Computed values

At the r²SCAN level, the (11-20) surface of CdZn3Te4 [R3m] (10.9 Å film) shows an ionization energy of 5.5 eV.

According to HSE, the neutral point defect V<sub>O</sub> (next to 4 La) in ZrLa<sub>6</sub>O<sub>12</sub> [R-3] (38-atom cell, from the pure elements) (remark: doubtful: it includes the strain energy of another functional's geometry) has a formation energy of -2.2 eV.

According to GGA-PBEsol, a neutral Cu vacancy in InAuCuBi [P3m1] (36-atom cell, from the pure elements) has a formation energy of 0.1 eV.

At the HSE level, the (001) surface plane of Co<sub>4</sub>Ir<sub>3</sub> [P-1] (11.6 Å film) shows a calculated band gap of 0.0 eV.

At the GGA-PBEsol level, the point defect Cd<sub>In</sub> (site 1 of 2) in GaInN<sub>2</sub> [Cc] (1 in 12) (remark: doubtful) shows a net spin moment of the cell of 0.437 μB and a largest spin moment on one atom of 0.075 μB.

At the r²SCAN level, Fe<sub>5</sub>Ta<sub>4</sub>Sc [P4/mmm] shows a volume of 15 Å³/atom.

At the DFT-LDA level, Ga<sub>4</sub>In<sub>6</sub>As<sub>3</sub>P<sub>5</sub>Sb<sub>2</sub> [Cm] (remark: doubtful: it includes the strain energy of another functional's geometry) shows a formation energy of -0.2 eV/atom.

According to HSE, BaCu2Te2 [Pnma] has a calculated band gap of 1.3 eV.

According to GGA-PBEsol, the (0001) surface of Ni3Cu2Al [P-3m1] (6.2 Å film) (remark: doubtful) has a density of states within about 0.2 eV of the Fermi level of 1.216 states/eV per atom.

At the HSE level, the neutral point defect C<sub>i</sub> in AgAu<sub>5</sub> [P4/mmm] (24-atom cell, Ag-rich) (remark: doubtful: it includes the strain energy of another functional's geometry) shows a formation energy of 4.8 eV.

According to r2SCAN+D3(BJ), a neutral H vacancy in YHBrI [R3m] (28-atom cell) has a mean outward shift of the defect site's first shell of neighbours of 0.067 Å and a largest shift of a host atom of 0.068 Å.

At the r2SCAN+D3(BJ)-ATM level, Ga substituting for Sn in HfSnO4 [P-421m] (1 in 4) (remark: doubtful) shows a net spin moment of the cell of 0.926 μB.

According to HSE, CoRuZrSc [F-43m] has a calculated band gap of 0.0 eV.

According to r²SCAN, the neutral point defect S<sub>i</sub> in kaliochalcite (KH<sub>3</sub>Cu<sub>2</sub>S<sub>2</sub>O<sub>10</sub>) (36-atom cell) has a net spin moment of the cell of 4 μB and a largest spin moment on one atom of 0.725 μB.

At the OFR2 level, the (010) surface plane of InCu<sub>2</sub>Pd<sub>3</sub> [Cmmm] (18.5 Å film) (remark: doubtful: it includes the strain energy of another functional's geometry) shows a surface energy of 1.3 J/m2.

At the B3PW91 level, the neutral point defect I<sub>Br</sub> in Ga<sub>2</sub>Te<sub>2</sub>BrI [Cm] (36-atom cell) shows a calculated widest gap near the Fermi level of 2.140 eV and a calculated gap between filled and empty levels of 2.140 eV.

At the DFT-LDA level, SnMgP [P4/nmm] (remark: doubtful: it includes the strain energy of another functional's geometry) shows a formation energy of -0.3 eV/atom.

At the GGA-PBEsol level, GaPdSrBa [R3m] shows a volume of 35 Å³/atom.

At the HSE level, ramsdellite TiO2 [Pnma] shows an onset of strong absorption (10 per μm) of 4.584 eV, a reflectance at 589 nm of 14.85 %, a refractive index at 589 nm of 2.254, an extinction coefficient at 589 nm of 0.000, a refractive index at 193 nm of 2.410 and an extinction coefficient at 193 nm of 1.406. Experimentally, TiO2 (anatase, I41/amd) has a refractive index of 2.56 (single crystal, at 589 nm, natural mineral).

At the PBEsol+DMFT level, the point defect Fe<sub>Ni</sub> in Ni<sub>2</sub>PtCo [P4/mmm] (12.5% Fe) shows a largest lasting moment of a d shell in the paramagnet of 2.465 μB and a largest instantaneous moment of a d shell of 2.736 μB.

According to r2SCAN+rVV10, FeTi2O5 [Cmcm] has a largest spin moment on one atom of 3.547 μB.

At the HSE level, a (100)-oriented slab of Ni<sub>2</sub>Hf<sub>2</sub>Mg (about 7 Å thick (on the ordered crystal's own axes), with Zr for the outermost Hf) shows a density of states within about 0.2 eV of the Fermi level of 0.571 states/eV per atom.

According to GGA-PBEsol, a (110)-oriented slab of IrMnTaTi (about 9 Å thick, with Pd for the outermost Ir) has a work function of 4.5 eV.

At the HSE level, Ni substituting for Ta in TaSi2 [P3212] (1 in 9) shows a density of states within about 0.4 eV of the Fermi level of 0.245 states/eV per atom.

According to mBEEF, the (100) surface plane of PdIr<sub>2</sub>Si<sub>2</sub> [P4/mbm] (10.5 Å film) has a calculated band gap of 0.0 eV.

According to HSE, the point defect S<sub>N</sub> (next to 5 Hf and 1 Ti) in TiHf<sub>2</sub>N<sub>3</sub> [P2<sub>1</sub>/m] (1 in 12) (remark: doubtful: it includes the strain energy of another functional's geometry) has a substitution energy of 3.0 eV.

According to r²SCAN, the point defect Se<sub>Ag</sub> (site 2 of 2) in silver tetrathioarsenate [Pmn2<sub>1</sub>] (1 in 12) has a net spin moment of the cell of 1 μB and a largest spin moment on one atom of 0.276 μB.

According to HSE, Ti<sub>5</sub>Zr [P-62m] (remark: doubtful: it includes the strain energy of another functional's geometry) has a formation energy of 0.0 eV/atom.

At the r²SCAN level, the point defect Lu<sub>Ru</sub> in monostrontium ruthenate [I4/mcm] (1 in 8) shows a lattice constant a of 5.561 Å, a lattice constant c of 8.035 Å, a mean distance from the doped site to its 6 nearest neighbours of 2.111 Å and a change in volume per atom of 2.421 %.

According to GGA-PBEsol, Bi<sub>8</sub>O<sub>8</sub>TeS<sub>3</sub> [C2/m] has a calculated band gap of 0.2 eV.

According to HSE, InAl<sub>5</sub>P<sub>2</sub>As<sub>3</sub>Sb [Pmm2] has a calculated band gap of 1.5 eV.

At the DFT-LDA level, Ba5Sr4Mg [P4/mmm] shows a density of states within about 0.2 eV of the Fermi level of 1.531 states/eV per atom.